DFT results

crystal & system & method & remark & lower limit of log10 r_uptake(Ru(0001)) − log10 r_uptake(TiO2) at 150 °C & lower limit of log10 r_uptake(Ru(0001)) − log10 r_uptake(TiO2) at 250 °C & lower limit of log10 r_uptake(Ru(0001)) − log10 r_uptake(TiO2) at 350 °C & maximum log10 ratio of uptake rates, Ru(0001) over TiO2, at 150 °C (upper bound) & maximum log10 ratio of uptake rates, Ru(0001) over TiO2, at 250 °C (upper bound) & maximum log10 ratio of uptake rates, Ru(0001) over TiO2, at 350 °C (upper bound) \\
\hline
pair of bare Ru(0001) and, as its reference, amorphous TiO2 with 4.1 OH/nm² & initial uptake of (1-ethyl-1,4-cyclohexadiene)(ethylbenzene)ruthenium with no inhibitor, precursor pressure at the surface 10 Pa & transition-state theory on rev-vdW-DF2//r2SCAN+rVV10 (no better than guessing on published processes) & this method missed its lab check on sticking probabilities; first steps on ideal surfaces, not a film's selectivity; one patch of a glass that a learned potential made; the limits are for a further step that takes 1 s or no time; this approach missed its lab check on selectivity; uptake on Ru(0001) may be too high; uptake on TiO2 is rough & 2.9 & 3.6 & 4.1 & 6.1 & 8.7 & 8.4 \\